{"formula": "α-tantalum", "xc": "r²SCAN", "Poisson's ratio (Hill average)": 0.358, "longitudinal speed of sound in a polycrystal [km/s]": 4.147, "transverse speed of sound in a polycrystal [km/s]": 1.953, "elastic Debye temperature [K]": 249.2, "experiment": "Poisson's ratio = 0.35 (bcc, soft annealed), longitudinal speed of sound = 4100 m/s, or 4.1 km/s (bcc), transverse speed of sound = 2.03 km/s, Debye temperature = 245 K (bcc, 298 K)"}
{"formula": "V-Ir-Al compound VIrAl2", "sg": "Fm-3m", "xc": "PBEsol", "Poisson's ratio (Hill average)": 0.276, "longitudinal speed of sound in a polycrystal [km/s]": 5.958, "transverse speed of sound in a polycrystal [km/s]": 3.312, "elastic Debye temperature [K]": 457.8}
{"formula": "manganese beryllium telluride MnBe5Te6", "sg": "Cm", "xc": "PBEsol", "Poisson's ratio (Hill average)": 0.268, "longitudinal speed of sound in a polycrystal [km/s]": 4.367, "transverse speed of sound in a polycrystal [km/s]": 2.459, "elastic Debye temperature [K]": 285.5}
{"formula": "Co3Cu", "sg": "Pmmn", "xc": "PBEsol", "Poisson's ratio (Hill average)": 0.312, "longitudinal speed of sound in a polycrystal [km/s]": 6.087, "transverse speed of sound in a polycrystal [km/s]": 3.179, "elastic Debye temperature [K]": 481.5}
{"formula": "Cr3Si-type Ta3Si", "xc": "PBEsol", "Poisson's ratio (Hill average)": 0.317, "longitudinal speed of sound in a polycrystal [km/s]": 4.754, "transverse speed of sound in a polycrystal [km/s]": 2.458, "elastic Debye temperature [K]": 323.1}
{"formula": "Ba-Cd compound BaCd", "sg": "Pmma", "xc": "HSE06", "Poisson's ratio (Hill average)": 0.199, "longitudinal speed of sound in a polycrystal [km/s]": 2.700, "transverse speed of sound in a polycrystal [km/s]": 1.656, "elastic Debye temperature [K]": 160.0}
{"formula": "FeSN", "sg": "Pmn2_1", "xc": "r²SCAN", "Poisson's ratio (Hill average)": 0.189, "longitudinal speed of sound in a polycrystal [km/s]": 8.580, "transverse speed of sound in a polycrystal [km/s]": 5.315, "elastic Debye temperature [K]": 802.7}
{"formula": "RbCaH3", "sg": "Pm-3m", "xc": "HSEsol", "Poisson's ratio (Hill average)": 0.189, "longitudinal speed of sound in a polycrystal [km/s]": 4.782, "transverse speed of sound in a polycrystal [km/s]": 2.962, "elastic Debye temperature [K]": 371.3}
{"formula": "Pt4NiAlCo4", "sg": "Cmmm", "xc": "PBEsol", "Poisson's ratio (Hill average)": 0.289, "longitudinal speed of sound in a polycrystal [km/s]": 5.153, "transverse speed of sound in a polycrystal [km/s]": 2.808, "elastic Debye temperature [K]": 399.9}
{"formula": "Y-Mn-Sn compound Y3Mn4Sn4", "sg": "Immm", "xc": "PBEsol", "Poisson's ratio (Hill average)": 0.272, "longitudinal speed of sound in a polycrystal [km/s]": 4.294, "transverse speed of sound in a polycrystal [km/s]": 2.404, "elastic Debye temperature [K]": 290.3}
{"formula": "Ca4Ru4BC3", "sg": "I4mm", "xc": "PBEsol", "remark": "doubtful", "Poisson's ratio (Hill average)": 0.216}
{"formula": "Ba3ScO", "sg": "Pm-3m", "xc": "r²SCAN", "Poisson's ratio (Hill average)": 0.310, "longitudinal speed of sound in a polycrystal [km/s]": 3.106, "transverse speed of sound in a polycrystal [km/s]": 1.630, "elastic Debye temperature [K]": 165.9}
{"formula": "NaLiMnI3Br", "sg": "P1", "xc": "PBEsol", "Poisson's ratio (Hill average)": 0.374, "longitudinal speed of sound in a polycrystal [km/s]": 1.595, "transverse speed of sound in a polycrystal [km/s]": 0.715, "elastic Debye temperature [K]": 71.79}
{"formula": "Ba3Ta4O12", "sg": "Im-3m", "xc": "PBEsol", "Poisson's ratio (Hill average)": 0.256}
{"formula": "rubidium cadmium nickel fluoride Rb2CdNiF6", "sg": "Fm-3m", "xc": "PBEsol", "remark": "not the ground state", "Poisson's ratio (Hill average)": 0.309, "longitudinal speed of sound in a polycrystal [km/s]": 4.785, "transverse speed of sound in a polycrystal [km/s]": 2.515, "elastic Debye temperature [K]": 339.3}
{"formula": "Co-Mg compound CoMg4", "sg": "Pm-3m", "xc": "PET-OMat-S (machine-learned potential)", "Poisson's ratio (Hill average)": 0.395}